First-principles data

Task: estimate the r2SCAN-D4//ωB97X-D3(BJ) result for the gas-phase dissociative ionization e⁻ + Fe(CO)4(NCMe) → Fe(CO)4⁺ + MeCN + 2 e⁻ (NCMe: acetonitrile) (remark: not checked against measurements; the double hybrid and the other functionals disagree; a ground state's spin is unsure).
Answer: thermochemical threshold at 0 K 8.90 eV

Task: estimate the RPBE//rev-vdW-DF2 result for HCHO(ads) → CH2(ads) + O(ads) on the Ru(10-11) surface (remark: not checked against measurements).
Answer: ΔE_rxn (species adsorbed separately) -0.94 eV

Task: estimate the transition-state theory on r2SCAN+rVV10 result for the reaction [C4H11O3Si]* + Mo(CO)6 → [C4H11O3Si]Mo(CO)5* + CO at a full inhibitor layer of butyltrihydroxysilane (bound by Si(nBu)(OH)3 → SiC4H11O3* + ½ H2; 5.4 per nm²), less one molecule per cell, on clean W(110) (in-plane cell area 1.48 nm², pressure of the gas 10 Pa) (remark: not checked against measurements; from a constrained structure, not a true saddle; the reference layer relaxed to a lower form; the top may be a constrained point on the way into the layer; with estimated vibrations).
Answer: log10(ν / s⁻¹) of the reaction out of the adsorbed state at 250 °C 10.0 and log k (base 10, k in s⁻¹) for the surface reaction from the adsorbed state at 250 °C -15.3

Task: estimate the r2SCAN+rVV10 result for the reaction O-H* + MoCp2H2 → O-MoH(C5H5)2* + H2 (MoCp2H2 = bis(cyclopentadienyl)dihydridomolybdenum) at a full inhibitor layer of bis(dimethylamino)dimethylsilane (bound by SiMe2(NMe2)2 + H* → SiC4H12N* + C2H7N; 2.1 per nm²) on amorphous SiO2 with 4.1×10¹⁴ OH/cm² (in-plane cell area 1.45 nm²) (remark: a spectator ligand has slipped on or left its metal; an unconfirmed saddle; one patch of a glass that a learned potential made; the slab has a lower form).
Answer: r‡(H–H) of the reacting pair 0.92 Å, dTS(Mo–O), reacting atoms 2.32 Å, dTS(O–H), reacting atoms 1.38 Å and dTS(Mo–H), reacting atoms 1.85 Å

Task: estimate the r2SCAN+rVV10 result for P42/nmc-phase ZrO2 whose cation sites are 6.25% Ba and whose O sites are 3.12% vacant, the vacancies compensating the dopant (polar-phase (111) in-plane lattice, ε∥ = +2%, this phase in its lowest-energy epitaxial orientation, single quasirandom Zr30Ba2O62 supercell) (remark: the tetragonal cell is distorted, and is tetragonal only on average).
Answer: effective number of nearest neighbors of Ba 8.0, average bond length of Ba 2.657 Å, effective number of nearest neighbors of Zr 6.5, average bond length of Zr 2.156 Å, effective number of nearest neighbors of O 3.3 and average bond length of O 2.160 Å

Q: What does HSE06 on r2SCAN geometries give for an H atom (neighbours Ga at 1.55 Å (which has 3 O); nearest O at 2.79 and 2.84 Å) at an O vacancy holding one H (charge -1; as H on metal; the missing O was bonded to 1 In, 1 Ga and 2 Zn; nearest metals Ga at 1.9 Å, Zn at 2.4 Å, Zn at 2.5 Å, In at 2.9 Å and Ga at 3.4 Å) in amorphous InGaZnO4 cooled from the melt at 270 K/ps (remark: such values missed their lab check, which had only other elements; a learned potential made the glass; it may ionize in a larger cell; metals trap two of the electrons, and in HSE06 such forms are almost never as stable as charge +1)?
A: The C_Q(²H) is 0.080 MHz and the quadrupolar asymmetry is 0.01.

Task: estimate the vdW-DF2 result for SF6 on p(2×1)-O/Mo(110), 0.5 ML O in threefold hollows (coverage 0.89 per nm², reacted: split into SF3 (on O) and 3 × F (on Mo), 3 S-F bonds opened) (remark: not checked against measurements; other products may be lower).
Answer: reactive adsorption energy from the gas (negative if exothermic) -5.15 eV

Q: What does LAK with a full core hole on r2SCAN geometries give for an O atom (neighbours Zn at 1.94 Å (which has 4 O), In at 2.14 Å (6 O), In at 2.22 Å (5 O), Ga at 2.24 Å (5 O)) in amorphous indium gallium zinc oxide with an atomic ratio of In:Ga:Zn = 2:2:1 (pristine, quenched model 1, 1 eV broadening, energies calibrated against the measured ZnO peak) (remark: not checked against measurements; a learned potential made the glass)?
A: The cross section at the 1st of 4 maxima in the O K-edge NEXAFS spectrum is 0.92 Mb, the oxygen K-edge photoabsorption cross section at peak 2 of 4 is 0.82 Mb, the O K-edge absorption cross section at the 3rd of 4 peaks is 0.75 Mb and the O K-edge absorption cross section at the 4th of 4 peaks is 0.34 Mb.

Task: estimate the r2SCAN on HSE06 geometries result for a vacancy on the Al sublattice (V_Al) in alpha-aluminum(III) oxide (charge +2, spin 3/2, about C1 symmetry, nucleus: O with 3 Al at 1.85 to 1.95 Å, 3.06 Å from the atom with the most spin) (remark: a lower, rearranged state exists; the state is in doubt).
Answer: ¹⁷O quadrupole coupling constant -10.0 MHz and spin density integrated over the atom's Voronoi cell 0.658 electrons

Task: estimate the r²SCAN result for an O atom (neighbours Ga at 1.84 Å (which has 3 O), Ga at 1.90 Å (4 O), Ga at 1.92 Å (4 O); 2.83 Å from the defect) at an O vacancy (charge +1; the missing O was bonded to 3 Ga; nearest metals Ga at 1.8 Å, Ga at 1.9 Å, Ga at 2.1 Å, Zn at 2.7 Å and Ga at 3.6 Å) in amorphous indium gallium zinc oxide with an atomic ratio of In:Ga:Zn = 1:2:1 (remark: a learned potential made the glass; this form is never the stable one in HSE06).
Answer: s-orbital spin population in the atom's PAW sphere 0.006 electrons and spin-up minus spin-down p occupancy of the atom's PAW sphere 0.056 electrons

Q: What does r²SCAN give for Zn on the Zr site (Zn_Zr) in ordered PbZr0.5Ti0.5O3 in R3m, rhombohedral (remark: this charge state isn't settled)?
A: The shortest Zn–O separation, defect charge -1 is 2.03 Å, the off-centre displacement of the Zn atom at charge -1 is 0.09 Å, the shortest Zn–O separation, defect charge -2 is 1.99 Å and the off-centre displacement of the Zn atom at charge -2 is 0.16 Å.

Q: What does ωB97M-V//ωB97X-D3(BJ) give for gaseous W(iPr)F5 (name: pentafluoro(isopropyl)tungsten) (remark: not checked against measurements; DFT may falsely share the charge between the ion's pieces)?
A: The adiabatic IP (cation fragments into a weakly bound complex) is 8.56 eV.